Formula, Space group, System, Functional, Result
Cu₅Mg, R32, "(10-10) surface, 7.8 Å film", r2SCAN+rVV10, density of electronic states g(E) within roughly 0.2 eV on either side of the Fermi level 0.319 states/eV per atom
ordered PbS₀.₇₅Se₀.₂₅, P-1, "neutral antisite Se on the S sublattice (Se_S) (site 2 of 4), 32-atom cell", HSE06, calculated largest spacing between adjacent energy levels near the Fermi level 0.839 eV; calculated HOMO-LUMO gap 0.839 eV
V2GaC, R3m, "(11-20) surface, 4.3 Å film", PBEsol, γ_surf 2.8 J m⁻²
I₃InSn, R-3, -, MACE-MPA-0 (machine-learned potential), E_f -0.6 eV/atom
ordered Ga₀.₈₇₅Al₀.₁₂₅As, Cm, -, PBEsol, unit cell dimension a 6.939 Å; unit cell dimension b 4.006 Å; cell parameter along the c axis 26.25 Å
CoGe₂Nb, P4/nmm, "(100) surface, 7.4 Å film", LDA, density of electronic states g(E) within roughly 0.2 eV on either side of the Fermi level 0.692 states/eV per atom
Al₂LaNiRh, P4/nmm, -, PBEsol, K0 111 GPa
Sn5GeSe6, C2/m, "(010) surface, 12.5 Å film", BEEF-vdW, CBM depth below vacuum 4.0 eV
SSe₂Sr₃, Immm, "neutral vacant Se site (Va_Se), 30-atom cell", PBEsol+D3, net magnetic moment of the simulation cell (spin only) 0.000 Bohr magnetons; largest atomic spin magnetic moment 0.000 Bohr magnetons
CuNiO₇V₂, Cc, -, r2SCAN+rVV10, largest atomic spin magnetic moment 1.638 Bohr magnetons; alloy formation enthalpy from the C2/c parent compounds Cu₂V₂O₇ and Ni₂V₂O₇ 0.816 meV atom⁻¹
calciotantite (CaO₁₁Ta₄), -, "vanadium substituting for Ta (site 2 of 2), 1 in 8", r2SCAN+D3(BJ), substitution energy E_sub 2.8 eV
Al₈Cu₂IrRu, C222, "neutral vacant Cu site (Va_Cu) (next to 8 Al and 2 Ru), 36-atom cell", HSE06, density of electronic states g(E) within roughly 0.4 eV on either side of the Fermi level 0.308 states/eV per atom